Calculated properties

gold in place of an tantalum atom in amorphous Ni50Ta50, site average / PBEsol on r²SCAN geometries (remark: not checked against measurements; a learned potential made the glass; only 2 sites gave a value) / E_f of the substitutional defect relative to bulk Au and bulk Ta: -0.10 eV
wurtzite GaN (P6_3mc), Fe at an interstitial site (Fe_i), defect conc. 1E20/cm3, q = +1, 3 unpaired e⁻, excl. free-carrier scattering / r²SCAN + T-matrix and Boltzmann transport (remark: this method missed its lab check on dopants that give free carriers; the defect's scattering is probably a little low; leaves out scattering by the defect's spin or reorientation) / in-plane (⊥ c) lattice thermal conductivity at 300 K: 107 W m-1 K-1 / phonon thermal conductivity parallel to the c-axis at T = 300 K: 97.0 W m-1 K-1
the gas-phase dissociative ionization e⁻ + SbH(NEtMe)2 → SbH(NEtMe) + NEtMe⁺ (rearranged) + 2 e⁻ / ωB97M-V//ωB97X-D3(BJ) (remark: not checked against measurements) / Eth (thermochemical, 0 K): 7.31 eV
fluorine-terminated m-ZrO2(-111) with a F surface density of 18.0 nm⁻², reaction Zr* + 4 F* + HCOOH(g) → Zr vacancy + ZrF3(HCOO)(g) + HF(g) at a top Zr atom (originally bonded to 6 F; already out on the surface, 6.4 Å from its lattice site), on a reconstructed surface, cell area 1.33 nm² / rev-vdW-DF2//r²SCAN+rVV10 (remark: r2SCAN+rVV10 missed its lab check on which materials etch; the surface has many rebuilt forms, and lower ones may exist; the surface is metastable, as it has a lower form) / overall reaction energy, normalized per atom removed: 2.30 eV
Al2O3 on the As-terminated In0.5Ga0.5As(001) surface, Al atom (bonded to 2 O at 1.70 to 1.85 Å and 2 As at 2.43 to 2.52 Å; 2.1 Å from the defect's centre; 0.9 Å into the amorphous Al2O3 from the interface) at an O vacancy (charge 0; 1.0 Å into the amorphous Al2O3 from the interface) in a stack / r²SCAN ΔSCF on HSE06 geometries (remark: atoms' shifts narrowly missed their lab check; one small model of the interface; the alloy is an ordered stand-in; includes a wider rearrangement of the stack; the frozen core made Al's shifts 12% off in test molecules) / Al 2p core-level shift relative to the same atom in the defect-free structure: -0.96 eV
SiC (F-43m), substitutional F on the C site at the C-core 90° Shockley partial, Burgers vector 1/6⟨112⟩, line along ⟨110⟩, glide plane (111), core structure: glide set, with the double-period reconstruction, one defect per 12.3 Å of line / r2SCAN (remark: this method missed its lab check in Si; an electronic state is unsure) / dislocation binding energy with the Fermi level at the middle of the band gap, positive if attractive, defect charge +2 in the bulk and +1 at the dislocation core: 3.61 eV / defect–dislocation binding energy for q = +1, positive for attraction: 3.62 eV
α-cristobalite SiO2(101) with 4.9 F per nm², then modified (added HF: 3.7 per nm²), recoil ejection of SiF2(OH) from the surface, kick along the outward normal to the group SiF2(OH) as a whole, which has 1 Si-O bond to the surface and whose Si lies 1.03 Å below the highest atom, 1.63 nm² cell at 0 K, one trajectory after a recoil of 13.49 eV / r²SCAN molecular dynamics / Δz of SiF2(OH) at 124.43 fs: 3.50 Å
a-Si:H with 10 at.% H (H12Si108 model), reaction Si-Si + CH3OH → Si-OCH3 + H-Si of one molecule with one Si-Si bond, at a representative 2.29 Å bond whose attacked Si binds 2 H and 2 Si and whose leaving Si binds 4 Si at 101°, 103° and 132° to the bond / transition-state theory on r²SCAN+rVV10 (remark: not checked against measurements; a learned potential made the glass; other bonds change too; may be several orders of magnitude too high; the highest of 2 saddles; the attacked bond doesn't fully break; a higher saddle may lie on the way; no tunnelling or back reaction) / log₁₀ k (k in s⁻¹, from the reactant complex, 25 °C): -13.4
the gas-phase oxidative addition Ru(PhEt) + HF → RuH(PhEt)F, PhEt: ethylbenzene / transition-state theory with Eckart tunneling on r²SCAN-D4//ωB97X-D3(BJ) (ωB97X-V for some structures) (remark: the same calculation in ωB97M-V missed its lab check on rates; needs a change of spin, so may be far slower; may be far slower at low pressure; a path in another spin may be far faster) / log₁₀ k∞ at 100 °C (triplet PES, k∞ in cm³ molec⁻¹ s⁻¹): -11.5 / log₁₀ k∞ at 200 °C (triplet PES, k∞ in cm³ molec⁻¹ s⁻¹): -11.7 / log₁₀ k∞ at 300 °C (triplet PES, k∞ in cm³ molec⁻¹ s⁻¹): -11.8 / log₁₀ k∞ at 400 °C (triplet PES, k∞ in cm³ molec⁻¹ s⁻¹): -11.8
rock-salt MgO, Sc-on-Mg substitution paired with a Ti-on-Mg substitution (Sc_Mg–Ti_Mg), charge 0, spin 3/2, about C2v symmetry, nucleus: O with 6 Mg at 2.08 to 2.11 Å, 4.7 Å from the atom with the most spin, mean of 2 alike / PBEsol on HSE06 geometries / ¹⁷O hyperfine coupling (Axx + Ayy + Azz)/3: -1.01 MHz / A_dip(¹⁷O) (A∥ = A_iso + 2A_dip): -0.12 MHz / oxygen-17 quadrupole coupling constant (QCC): 0.41 MHz / ∫(ρ↑ − ρ↓) dV over the atom's Voronoi cell: 0.002 electrons
wurtzite ZnO (P63mc), Ru on Zn's site, charge 0, spin 2, about Cs symmetry, nucleus: Ru with 4 O at 2.08 to 2.21 Å, part of the defect and with the most spin / r²SCAN on HSE06 geometries / ∫(ρ↑ − ρ↓) dV over the atom's Voronoi cell: 3.177 electrons
(In, La)-codoped w-AlN with In on 16.7% and La on 16.7% of cation sites, fully relaxed, single Al32In8La8N48 SQS / PBEsol (remark: not checked against measurements) / lattice constant a: 3.314 Å / c lattice parameter: 5.301 Å